Compound & Space group & System & Theory & Remark & Lowest q = 0 optical phonon frequency ν_opt (minus sign if imaginary) [cm-1] \\
\hline
Na2RbP & R-3m & - & SevenNet-0 (machine-learned potential) & doubtful: it relaxed to a cell whose proportions differ from the given one's by over 8% & 50.39 \\
cadmium(II) telluride & - & -1.6% uniaxial strain along [110] & MACE-MPA-0 (machine-learned potential) & - & 123.7 \\